Computed values

| Crystal | Method | Remark | Result |
|---|---|---|---|
| chlorine adatom on platinum (100) | transition-state theory on PBEsol with r2SCAN+rVV10's prefactor | the same calculation in r2SCAN+rVV10 missed its lab check on barriers | per-path rate constant for hopping in the lowest-barrier direction at 25 °C 1.3e+09 s⁻¹; per-path rate constant for hopping in the lowest-barrier direction at 100 °C 6.7e+09 s⁻¹; per-path rate constant for hopping in the lowest-barrier direction at 250 °C 4.6e+10 s⁻¹; per-path rate constant for hopping in the lowest-barrier direction at 400 °C 1.3e+11 s⁻¹ |
| yttrium adatom on gold (111) | transition-state theory on PBEsol with r2SCAN+rVV10's prefactor | the same calculation in r2SCAN+rVV10 missed its lab check on barriers; only a scale, as the barrier is under 3 kT | per-path rate constant for hopping in the lowest-barrier direction at 25 °C 1.8e+11 s⁻¹; per-path rate constant for hopping in the lowest-barrier direction at 100 °C 3e+11 s⁻¹; per-path rate constant for hopping in the lowest-barrier direction at 250 °C 5.7e+11 s⁻¹; per-path rate constant for hopping in the lowest-barrier direction at 400 °C 8.1e+11 s⁻¹ |
| a single Sn adatom on Ru(0001) | transition-state theory on RPBE with r2SCAN+rVV10's prefactor | the same calculation in r2SCAN+rVV10 missed its lab check on barriers; only a scale, as the barrier is under 3 kT | per-path rate constant for hopping in the lowest-barrier direction at 100 °C 1.3e+11 s⁻¹; per-path rate constant for hopping in the lowest-barrier direction at 250 °C 2.6e+11 s⁻¹; per-path rate constant for hopping in the lowest-barrier direction at 400 °C 3.9e+11 s⁻¹ |
| zirconium adatom on tantalum (100) | transition-state theory on r2SCAN+rVV10 | this method missed its lab check on barriers; functionals disagree on its spin | per-path rate constant for hopping in the lowest-barrier direction at 25 °C 2600 s⁻¹; per-path rate constant for hopping in the lowest-barrier direction at 100 °C 170000 s⁻¹; per-path rate constant for hopping in the lowest-barrier direction at 250 °C 1.9e+07 s⁻¹; per-path rate constant for hopping in the lowest-barrier direction at 400 °C 2.7e+08 s⁻¹ |